Simulation summary

When Mn4Fe2GaGe (Pmmm) is calculated with r2SCAN (remark: doubtful: it includes the strain energy of another functional's geometry), the formation energy per atom is 0.0 eV/atom.
We ran PET-OMat-S (machine-learned potential) on orthorhombic RhCo₃ (Imm2) and found that its formation energy per atom is 0.0 eV/atom.